Calculated properties

compound; space group; system; functional; result
orthorhombic InRu2P; Cmcm, no. 63; -; r²SCAN; DOS near E_F (about ±0.2 eV) 0.452 states/eV per atom
monoclinic Zr2NiGeSi; C2/m, no. 12; (001) in-plane biaxial strain of -2.4%; HSE06; "DOS near E_F (about ±0.2 eV) 0.394 states/eV per atom; strain energy 18.57 meV/atom; ⟨σ_∥⟩ (tension positive) -8.138 GPa"
Mo3Re5; P4/mmm; -; PBEsol+SOC; DOS near E_F (about ±0.2 eV) 0.900 states/eV per atom
tetragonal HgGeBi2; I-42d, no. 122; -; LDA; DOS near E_F (about ±0.2 eV) 0.168 states/eV per atom